{"formula": "I loss from adsorbed Mo(NH3)I4 to give Mo(NH3)I3* and I* on β-Mo2N(001) with Mo/N termination", "xc": "harmonic transition-state theory on rev-vdW-DF2", "remark": "this method missed its lab check on barriers; close to its periodic image, so may depend on the cell's size; no saddle, as the path falls straight to the products; a reactant or product has no intact minimum; further bonds break past the saddle", "log₁₀(k_−1/s⁻¹), reverse step, per site with θ = 1 for each reacting adsorbate, T = 300 °C": 12.1}
{"formula": "α-cristobalite SiO2(101) with 4.9 Q³ silanols/nm²", "case": "C atom (in a molecule with no bond to the surface; bonded to 3 C and Ir) of intact adsorbed (1,3-cyclohexadiene)(methylcyclopentadienyl)iridium, coverage = 0.61/nm2", "xc": "r2SCAN ΔSCF on r2SCAN+rVV10 geometries", "remark": "its lab check passed, but had no case like this", "C 1s core ionization energy (relative to the vacuum level of the surface with no adsorbate, calibrated using one experimental peak) [eV]": 290.33}
{"formula": "α-quartz GeO2", "sg": "P3121", "case": "Y on Ge's site next to Y on Ge's site, charge -1, spin 1/2, about C1 symmetry, nucleus: Ge with 4 O at 1.73 to 1.77 Å, 2.81 Å from the atom with the most spin", "xc": "HSE06", "remark": "this charge is never the stable one; the isotropic part lacks core polarization", "isotropic component of the germanium-73 hyperfine tensor [MHz]": 2.52, "anisotropic ⁷³Ge hyperfine coupling constant b (A∥ = a + 2b) [MHz]": 0.11}
{"formula": "AlN (aluminum nitride)", "sg": "No. 216", "case": "[100] tensile deformation with full transverse and shear relaxation", "xc": "r2SCAN", "volumetric strain at a tensile strain of 15% [%]": 6.8, "volumetric strain at a tensile strain of 17.5% [%]": 8.4, "volumetric strain at a tensile strain of 20% [%]": 10.2}
{"formula": "zinc-blende GaAs", "sg": "F-43m", "case": "Pd on Ga's site, net spin 2 μB at charge -1 and 1 μB at charge -2", "xc": "r2SCAN", "remark": "the spin is unsure; such barriers missed their lab check, and real ones can be far lower", "classical electron capture barrier at charge -1 from the configuration coordinate diagram [eV]": 0.02, "Marcus barrier for electron capture in charge state -1 [eV]": 0.02, "Marcus barrier for hole capture in charge state -2 [eV]": 1.21}
{"formula": "α-Al2O3", "sg": "R-3c", "case": "Ca on Al's site next to Ga on Al's site, charge 0, spin 1/2, about C1 symmetry", "xc": "PBEsol on HSE06 geometries", "total aluminum spin population [electrons]": -0.01, "total calcium spin population [electrons]": 0.01, "total gallium spin population [electrons]": 0.00, "total oxygen spin population [electrons]": 1.00}
{"formula": "ZrSi2 (zirconium disilicide)", "sg": "No. 63", "case": "freestanding 1.91-nm-thick (110)-oriented thin film, 32 atomic planes thick, silicon outermost on each side, initially 0.37 Å from the silicon plane beneath", "xc": "PBEsol + non-self-consistent spin-orbit coupling on rescaled r2SCAN geometries", "Fermi-level DOS per atom [states/(eV atom)]": 0.254}
{"formula": "non-crystalline Ga-Zn oxide of metal composition Ga:Zn = 2:1", "case": "Zn atom (neighbours O at 1.83, 1.93 and 1.95 Å; nearest metal Zn at 2.93 Å; 2.17 Å from the defect) at an O vacancy (charge +2; the missing O was bonded to 2 Ga and 1 Zn; nearest metals Zn at 2.2 Å, Ga at 2.9 Å, Ga at 3.4 Å, Ga at 3.4 Å and Zn at 3.4 Å)", "xc": "r2SCAN", "remark": "not checked against measurements; a learned potential made the glass; includes a lasting rearrangement of the glass; without the cell's charged background, about 0.2 eV higher per unit of positive charge; with the core hole its sign may differ", "initial-state contribution to the Zn 1s binding energy shift from the average over Zn atoms in the defect-free film [eV]": 1.16, "defect-induced initial-state shift in the Zn 1s binding energy of the same atom [eV]": 0.73}
{"formula": "gaseous Ta(OMe)2", "case": "name: dimethoxotantalum", "xc": "binary-encounter-Bethe (BEB) theory on G0W0 levels//ωB97X-D3(BJ)", "remark": "not checked against measurements; a ground state's spin is unsure", "maximum total electron-impact ionization cross section [Å²]": 16.2, "incident electron energy at maximum ionization cross section [eV]": 70}
{"formula": "hexagonal lanthana", "case": "Ge_La-H_i pair, defect charge of +2", "xc": "r2SCAN", "Bader partial charge q on one oxygen atom lying 1.4 Å from the defect center [e]": -1.35, "Bader partial charge q on one oxygen atom lying 1.7 Å from the defect center [e]": -1.35, "Bader partial charge q on one oxygen atom lying 2.2 Å from the defect center [e]": -1.40, "Bader partial charge q on one oxygen atom lying 2.7 Å from the defect center [e]": -1.34, "Bader partial charge q on one oxygen atom lying 2.8 Å from the defect center [e]": -1.38, "Bader partial charge q on one lanthanum atom lying 3.2 Å from the defect center [e]": 2.11}
{"formula": "amorphous Si3N4 with NH2 and NH surface densities of 4.3 and 4.3 nm⁻²", "case": "etch step (*N)2(*NH)SiF + HF(g) + HF(g) → (*N)(*NH)SiF2 + *NH + HF(g) (HF breaking the Si-N back bond (to *N), with a second HF as the proton's relay), 1.16 nm² slab cell, reaction at the Si with starting bonds of 1.61 Å to F and 1.70, 1.78 and 1.82 Å to N, of which the 1.78 Å one is cleaved", "xc": "transition-state theory on HSE06-D3(BJ)//r2SCAN+rVV10", "remark": "r2SCAN+rVV10 missed its lab check on barriers; a higher saddle may lie on the way; a proton is already shared or passed in the adsorbed state; its edge-sharing tetrahedra may be unusually reactive; one patch of a glass that a learned potential made; one site of one small amorphous model; the surface is metastable, as it has a lower form", "log10 of the elementary-step rate constant in s⁻¹ from the adsorbed state at T = 25 °C": -15.8, "log10 of the elementary-step rate constant in s⁻¹ from the adsorbed state at T = 250 °C": -3.5, "log10 of the elementary-step rate constant in s⁻¹ from the adsorbed state at T = 600 °C": 3.0}
{"formula": "non-crystalline ZrF4", "case": "reaction Zr* + F* + HNMe2(g) → Zr(NMe2)* + HF(g) at a top Zr atom (originally bonded to 6 F), 1.39 nm² slab cell", "xc": "rev-vdW-DF2//r2SCAN+rVV10", "remark": "not checked against measurements; one site of one small amorphous model", "energy change on ligand uptake [eV]": 0.72}
{"formula": "gas-phase adduct of GaF3 with CH3CH2OH preceding protonolysis to Ga(CH3CH2O)F2 and HF", "case": "multiplicity: singlet", "xc": "ωB97X-D3(BJ)", "d(Ga–F) for the bond broken by the reaction [angstrom]": 1.76, "Mayer bond order of the Ga–F bond broken in the reaction": 0.97, "d(H–O) for the bond broken by the reaction [angstrom]": 0.97, "Mayer bond order of the H–O bond broken in the reaction": 0.94, "Ga-O bond distance (bond that forms during the reaction) [angstrom]": 2.01, "Ga-O Mayer bond order (bond formed by the reaction)": 0.47}
{"formula": "a bilayer of PtSSe (Se-Pt-S from the bottom) on ZrS2 in AbC CaB stacking", "case": "sites lettered from the bottom, anions in capitals, strained to a common lattice", "xc": "rev-vdW-DF2", "remark": "not checked against measurements", "electrostatic potential step Δφ across the slab (vacuum above minus below) [mV]": -530.0}
{"formula": "diamond cubic silicon", "sg": "No. 227", "case": "C_Si-Fe_i pair, μ_tot(q = +1) = 3 μB, μ_tot(q = 0) = 2 μB, q = 0 in a metastable atomic configuration", "xc": "HISS", "remark": "the pair isn't bound at some charges; this method missed its lab check", "(+1/0) level relative to the valence band maximum [eV]": 1.38, "(+1/0) level's depth below the conduction band minimum [eV]": 0.05}
{"formula": "substrate-free Hf0.5Zr0.5O2 film 8 cation layers thick, cut parallel to the (011) plane of the monoclinic P21/c crystal", "case": "alternating Hf/Zr layers, coverage of 1 HF per 38 Å² surface cell on each side", "xc": "r2SCAN+rVV10", "remark": "not checked against measurements; sensitive to the arrangement of H", "Δd_7,8/d_bulk (cation layers counted from the higher-vacuum-level face) [%]": -8.0}